formula; case; functional; remark; result
β-Si3N4(0001) (6.0 OH/nm², 6.0 NH/nm²); ordered monolayer of the silanetriol C10H7F17O3Si (O-H* + R-Si(OH)3 → O-Si(OH)2R* + H2O, R = 1H,1H,2H,2H-perfluorodecyl), 2 molecules per nm², 1 per cell; rev-vdW-DF2; "this kind of calculation missed its lab check; such tilts were far too large; the silanes aren't cross-linked"; tilt of the tails from the surface normal 59 degrees
second intermediate in the aqueous cleavage of the Si-Si bond of Si(OH)F2-SiH3 (a cluster model of silicon) by F⁻; "3 further explicit waters, etchant at 1 mol/L, associative path; at this point: with the bond broken and a new group on the center"; ωB97M-V/SMD//B3LYP-D4; -; "intrinsic atomic orbital charge on the central Si 2.12 e; intrinsic atomic orbital charge on the leaving Si -0.30 e"
clean Cu(111); octylphosphonic acid adsorbed, 1.48 nm² cell, gas at 10 Pa; transition-state theory on r2SCAN+rVV10; crowded by its periodic images; log10 of the equilibrium fractional coverage by the intact molecule, ignoring reactions (250 °C) 0.0
gas-phase dissociative electron attachment e⁻ + ZrF3(NMe2) → ZrF3 + NMe2⁻; -; r2SCAN-D4//ωB97X-D3(BJ); not checked against measurements; thermochemical threshold energy at 0 K 3.28 eV